We ran rev-vdW-DF2//r²SCAN+rVV10 on bis(ethylcyclopentadienyl)ruthenium adsorbed on a full inhibitor layer of benzotriazole (bound by benzotriazole + OH* → C6H4N3* + H2O; 2.1 per nm²) on amorphous SiO2 with 4.1 OH per nm² (1.45 nm² cell) (remark: not checked against measurements; one patch of a glass that a learned potential made; the slab has a lower form) and found that its molecular adsorption energy (negative if bound) is -0.96 eV. When aniline adsorbed on Mo(110) with a (2×1) overlayer of 0.5 ML O in threefold hollow sites (surface cell area 1.12 nm²) is calculated with RPBE//r²SCAN+rVV10 (remark: not checked against measurements), the molecular adsorption energy (negative if bound) is 0.07 eV. We ran optB88-vdW//r²SCAN+rVV10 on methylsilane adsorbed on a-HfO$_{2}$ (6.7 OH/nm²) (surface cell area 1.19 nm²) (remark: not checked against measurements; one patch of a glass that a learned potential made) and found that its molecular adsorption energy (negative if bound) is -0.64 eV. We ran optB88-vdW//r²SCAN+rVV10 on SnCl4 adsorbed on amorphous Si3N4 with 4.3 NH2 and 4.3 NH per nm² (1.16 nm² cell) (remark: not checked against measurements; one patch of a glass that a learned potential made; the slab has a lower form) and found that its molecular adsorption energy (negative if bound) is -1.59 eV.